Calculated properties

crystal	symmetry	theory	result
MgZrAgSn	Pmmm	r2SCAN	real part ε1 of the complex permittivity for 633 nm light 3.7; imaginary part of the dielectric function at 633 nm 17
KNiPuSe3	P21/m	HSE06	calculated E_gap 0.00 eV